Computed values

- InGaZnO₄ in the amorphous phase, In atom (neighbours O at 2.00, 2.01, 2.03 and 2.09 Å; nearest metal Zn at 3.04 Å; 1.96 Å from the defect) at an O vacancy (charge +2; the missing O was bonded to 2 In and 1 Zn; nearest metals In at 2.0 Å, In at 2.1 Å, Zn at 2.8 Å, Zn at 3.5 Å and Ga at 3.6 Å): r2SCAN ΔSCF (remark: not checked against measurements; a learned potential made the glass; includes a lasting rearrangement of the glass; without the cell's charged background, about 0.2 eV higher per unit of positive charge) core-level In 3d binding-energy shift (relative to its element's mean in the defect-free film) 0.45 eV
- amorphous In-Ga-Zn oxide (In:Ga:Zn = 2:1:1), In atom (with a share of the trapped electrons; neighbours O at 2.03, 2.10 and 2.16 Å; nearest metal Zn at 2.67 Å; 1.83 Å from the defect) at an O vacancy (charge 0; the missing O was bonded to 3 In and 1 Zn; nearest metals Zn at 1.7 Å, In at 1.8 Å, In at 2.2 Å, In at 2.6 Å and Zn at 3.5 Å): r2SCAN ΔSCF (remark: not checked against measurements; a learned potential made the glass) core-level In 3d binding-energy shift (relative to its element's mean in the defect-free film) -0.36 eV
- bixbyite indium sesquioxide, palladium replacing indium (Pd_In), charge +1, on the In site with 6 O at 2.18 Å, atom: In with 6 O at 2.11 to 2.22 Å, 3.8 Å from the defect: PBEsol ΔSCF on r2SCAN geometries (remark: such values missed their lab check, which had only other elements) core-level In 3d binding-energy shift (relative to the same site in the perfect crystal) 0.33 eV, core-level In 3d binding-energy shift (relative to the mean over In's sites in the perfect crystal) 0.34 eV
- a-InGaZnO (In:Ga:Zn = 4:2:3), In atom (neighbours O at 2.12, 2.22, 2.23, 2.24 and 2.60 Å; H at 1.87 Å; nearest metal Zn at 3.36 Å; 1.87 Å from the defect) at interstitial H (charge -1; as H on metal; nearest metals In at 1.9 Å, In at 1.9 Å, Zn at 3.5 Å, Zn at 3.5 Å and In at 3.6 Å): r2SCAN ΔSCF (remark: not checked against measurements; a learned potential made the glass; usually not the lowest form at this charge; includes a lasting rearrangement of the glass; without the cell's charged background, about 0.2 eV higher per unit of positive charge) core-level In 3d binding-energy shift (relative to its element's mean in the defect-free film) 0.23 eV
- a-InGaZnO (In:Ga:Zn = 1:2:1), In atom (neighbours O at 2.13, 2.14, 2.17, 2.22 and 2.24 Å; nearest metal Zn at 3.18 Å; 2.02 Å from the defect) at an O vacancy (charge +2; the missing O was bonded to 2 In and 1 Ga; nearest metals Ga at 2.0 Å, In at 2.0 Å, In at 2.9 Å, In at 3.4 Å and Ga at 3.5 Å): r2SCAN ΔSCF (remark: not checked against measurements; a learned potential made the glass; includes a lasting rearrangement of the glass; without the cell's charged background, about 0.2 eV higher per unit of positive charge) core-level In 3d binding-energy shift (relative to its element's mean in the defect-free film) 0.79 eV
- a-InGaZnO (In:Ga:Zn = 3:1:1), In atom (with a share of the trapped electrons; neighbours O at 2.14, 2.17, 2.20 and 2.34 Å; nearest metal Ga at 2.73 Å; 1.45 Å from the defect) at an O vacancy (charge 0; the missing O was bonded to 2 In, 1 Ga and 1 Zn; nearest metals In at 1.4 Å, Ga at 1.7 Å, Zn at 2.5 Å, In at 2.5 Å and In at 3.7 Å): LAK ΔSCF on r2SCAN geometries (remark: not checked against measurements; a learned potential made the glass) core-level In 3d binding-energy shift (relative to its element's mean in the defect-free film) -0.22 eV
- a-InGaZnO (In:Ga:Zn = 3:2:1), In atom (with a share of the trapped electrons; neighbours O at 2.13, 2.16, 2.22 and 2.26 Å; nearest metal In at 2.80 Å; 2.09 Å from the defect) at an O vacancy holding one H (charge -1; as H on metal; the missing O was bonded to 2 In and 2 Ga; nearest metals Ga at 2.0 Å, In at 2.1 Å, In at 2.2 Å, Ga at 2.2 Å and In at 3.5 Å): LAK ΔSCF on r2SCAN geometries (remark: not checked against measurements; a learned potential made the glass; metals trap two of the electrons, and in HSE06 such forms are almost never as stable as charge +1; without the cell's charged background, about 0.2 eV higher per unit of positive charge) core-level In 3d binding-energy shift (relative to its element's mean in the defect-free film) -0.48 eV
- a-InGaZnO (In:Ga:Zn = 1:3:6), In atom (with a share of the trapped electrons; neighbours O at 2.12, 2.19, 2.27 and 2.44 Å; nearest metal Zn at 3.04 Å; 2.59 Å from the defect) at interstitial H (charge -1; as a hydroxyl; nearest metals Zn at 2.5 Å, Ga at 2.5 Å, In at 2.6 Å, Zn at 2.6 Å and Zn at 2.9 Å): HSE06 ΔSCF on r2SCAN geometries (remark: not checked against measurements; a learned potential made the glass; metals trap two of the electrons, and in HSE06 such forms are almost never as stable as charge +1; includes a lasting rearrangement of the glass; without the cell's charged background, about 0.2 eV higher per unit of positive charge) core-level In 3d binding-energy shift (relative to its element's mean in the defect-free film) -0.60 eV